DFT results

A (001) slab of Mo4AlS8 in I-4m2 (14.5 Å film) was studied in r2SCAN+D3(BJ), where its net moment equals 0.07 μB per atom. Ba2Pd6AlSb in R-3m was studied in DFT (PBEsol), where its volume equals 22.8 Å³ per atom. Within r2SCAN+D3(BJ), neutral interstitial F (F_i) in ZrP2O6F2 in P-3 (33-atom cell) (remark: doubtful) is found to have a net spin moment of the cell of 0.995 μB. Within PET-MAD-S 1.6 (machine-learned potential), Ca2Cu3 in P-3m1 is found to have an energy of formation of -0.07 eV per atom. Within r2SCAN meta-GGA, a (110) slab of AuAl8 in I4/mmm (12.0 Å film) is found to have a work function of 4.57 eV. PtSiS in Pca21 was studied in DFT (PBEsol), where its volume equals 16.0 Å³ per atom. Within DFT (PBEsol), a (001) slab of LuNiAl2 in Cmcm (10.2 Å film) is found to have a work function of 4.05 eV. Within HSE06 hybrid DFT, a Rh atom occupying an Ir lattice site (Rh_Ir) in SrCa2LaIr in P2/m (1 in 6) (remark: doubtful: it includes the strain energy of another functional's geometry) is found to have a substitution energy of -0.22 eV. Within r2SCAN+rVV10, a vanadium atom occupying a Ti lattice site in TiPd2Zn in I4/mmm (1 in 8) is found to have a substitution energy of 0.89 eV. Within HSE06 hybrid DFT, a (100) slab of Ta4MoVC6 in C2/m (9.3 Å film) is found to have a work function of 4.00 eV. Within r2SCAN meta-GGA, a neutral Ti vacancy in a sheet of HfTi2Te6 (36-atom cell, from the pure elements) (remark: doubtful) is found to have a defect formation energy of 4.53 eV. Within SevenNet-l3i5 (machine-learned potential), a Sr atom occupying a Zr lattice site (Sr_Zr) (6-fold site) in Zr3AlC2 MAX phase (1 in 18) is found to have a substitution energy of 4.86 eV. Si3Ge2Sn in I-4m2 was studied in HSE06 hybrid DFT, where its computed widest gap near the Fermi level equals 0.793 eV and its computed gap between filled and empty levels equals 0.793 eV. GaB4As4Sb in I-4 was studied in PET-OMAD-S (machine-learned potential), where its bulk modulus equals 111 GPa. NaNbRhIn in F-43m was studied in DFT (PBEsol), where its shear modulus (Hill average) equals 55.73 GPa, its Young's modulus (Hill average) equals 146.7 GPa, its elastic constant C11 equals 184.0 GPa, its elastic constant C12 equals 107.4 GPa, its elastic constant C44 equals 71.71 GPa and its Poisson's ratio (Hill average) equals 0.316. Within HSE06 hybrid DFT, the (10-10) surface of PdNi2 in P-3m1 (4.5 Å film) is found to have a density of states within about 0.2 eV of the Fermi level of 0.281 states/eV per atom, a spin polarisation near the Fermi level of -1.13 % and a largest spin moment on one atom of 1.327 μB.